Relaxed structures from a DFT study of OH adsorbed on AlN(0001), with three F for every four top Al atoms

They can include metastable forms and reference structures, such as a clean host or a free molecule. Learned potentials proposed many of the starting structures, and made any amorphous part.

A slab (Al48F9H10N48O, net moment 1 μB), relaxed in r2SCAN+rVV10 with the first 57 atoms held:
116
Lattice="10.7517 0 0 -5.3759 9.3113 0 0 0 28" pbc="T T F"
H 1.787 0.009 5
H -0.885 1.552 5
H 1.787 3.095 5
H 7.163 3.113 5
H 4.49 4.655 5
H 1.787 6.216 5
H 7.163 6.198 5
H -0.885 7.759 5
H 1.787 9.302 5
N 7.169 0.002 6.022
N 4.48 1.552 6.022
N 9.854 1.552 6.023
N 1.793 3.105 6.023
N 7.169 3.102 6.022
N -0.896 4.656 6.022
N 4.478 4.656 6.023
N -3.583 6.209 6.022
N 1.793 6.206 6.023
N -0.898 7.759 6.023
N 4.48 7.759 6.022
N -3.583 9.309 6.023
Al 3.621 0.064 6.586
Al 0.896 1.552 6.617
Al 6.199 1.552 6.586
Al 3.621 3.04 6.586
Al -1.755 3.167 6.586
Al 0.823 4.655 6.586
Al 6.272 4.656 6.617
Al -1.755 6.144 6.586
Al 3.621 6.271 6.586
Al 0.896 7.759 6.617
Al 6.199 7.759 6.586
Al 3.621 9.248 6.586
N 3.584 0 8.481
N 8.96 0 8.481
N 0.896 1.552 8.481
N 6.272 1.552 8.481
N -1.792 3.104 8.481
N 3.584 3.104 8.481
N 0.896 4.656 8.481
N 6.272 4.656 8.481
N -1.792 6.207 8.481
N 3.584 6.207 8.481
N -4.48 7.759 8.481
N 0.896 7.759 8.481
Al 1.792 0 9.069
Al 7.168 0 9.069
Al -0.896 1.552 9.069
Al 4.48 1.552 9.069
Al 1.792 3.104 9.069
Al 7.168 3.104 9.069
Al -0.896 4.656 9.069
Al 4.48 4.656 9.069
Al -3.584 6.207 9.069
Al 1.792 6.207 9.069
Al -0.896 7.759 9.069
Al 4.48 7.759 9.069
N 1.796 0.026 10.943
N 4.512 1.564 10.916
N 1.773 3.082 10.931
N -0.915 4.629 10.939
N 4.463 4.666 10.92
N -3.589 6.234 10.913
N 1.789 6.218 10.948
N -0.881 7.742 10.92
N 9.846 1.532 11.03
N 7.174 3.117 10.964
N 4.492 7.748 11.013
N 1.794 9.307 11.008
Al 3.617 0.004 11.468
Al 3.577 3.099 11.48
Al 0.889 4.653 11.517
Al 6.258 4.692 11.491
Al -1.8 6.198 11.502
Al 0.899 1.55 11.632
Al 6.278 1.575 11.602
Al 8.949 3.102 11.644
Al 3.564 6.189 11.624
Al 0.884 7.741 11.621
Al -4.45 7.783 11.568
Al 3.583 9.271 11.68
N 3.725 0.026 13.284
N 3.565 3.083 13.316
N 0.852 4.612 13.344
N 6.213 4.784 13.31
N -1.813 6.187 13.345
N 6.258 1.65 13.529
N 3.484 6.061 13.503
N 0.821 7.734 13.521
N -4.064 7.853 13.454
N 0.929 1.558 13.572
N 8.921 3.125 13.607
N 3.539 9.229 13.632
Al 4.419 1.606 13.999
Al 1.838 3.189 14.014
Al 4.488 4.548 13.965
Al -0.869 4.74 14.023
Al -1.002 7.734 13.99
Al 7.045 0.026 14.113
Al 2.087 0.152 14.14
Al 7.053 3.318 14.127
Al -3.53 6.144 14.094
Al 9.852 1.519 14.17
Al 1.627 6.106 14.27
Al 3.918 7.559 14.504
F 3.086 1.287 15.315
F 5.315 3.511 15.283
F 7.654 4.893 15.36
F -0.075 5.728 15.359
F 5.338 7.151 15.381
F -2.05 7.915 15.404
F 2.24 4.054 15.467
O 2.543 7.07 15.608
F 6.758 0.133 15.785
F -0.83 1.505 15.842
H 2.088 7.665 16.22
